Compound & Functional & Remark & Result \\
\hline
dissociation of cyclic CH(SiCl$_{2}$)CHCHCHCH* into (Cp)* + SiCl$_{2}$* on Si-terminated NiSi$_{2}$(111) & r2SCAN+rVV10//rev-vdW-DF2 & the same calculation in rev-vdW-DF2 missed its lab check; a much lower path may exist & transition-state energy relative to the adsorbed reactant 1.71 eV \\
breakdown of Zn(C$_{2}$H$_{5}$)$_{2}$ already adsorbed on iridium (111) into Zn(C$_{2}$H$_{5}$)* and C$_{2}$H$_{5}$* & rev-vdW-DF2 & this method missed its lab check; it probably has a faster way to split; further bonds break past the saddle & transition-state energy relative to the adsorbed reactant 0.03 eV; apparent activation energy relative to the gas-phase reactant -1.84 eV \\